Simulation summary

Calculations on an In atom (neighbours O at 2.04, 2.11, 2.13, 2.27 and 2.35 Å; nearest metal Zn at 2.83 Å; 4.79 Å from the defect) at an O vacancy (charge +1; the missing O was bonded to 2 Ga and 2 Zn; nearest metals Ga at 1.7 Å, Zn at 2.1 Å, Zn at 2.3 Å, Ga at 2.6 Å and Zn at 3.5 Å) in low-density amorphous structure of InGaZnO4 at 5.24 grams per cubic centimetre with HSE06 on r2SCAN geometries (remark: not checked against measurements; a learned potential made the glass; the structure isn't a minimum in HSE06; this method's Ga and In couplings were 30 to 70% too small in two measured radicals; the isotropic part lacks core polarization; this form is never the stable one in HSE06) yield an isotropic hyperfine interaction with the indium-115 nucleus of 77.2 MHz, a ¹¹⁵In A-tensor principal value (smallest by absolute value) of 75.9 MHz, an intermediate-magnitude principal value of the ¹¹⁵In hyperfine tensor of 76.0 MHz and a principal value of A(¹¹⁵In) with the largest magnitude of 79.9 MHz.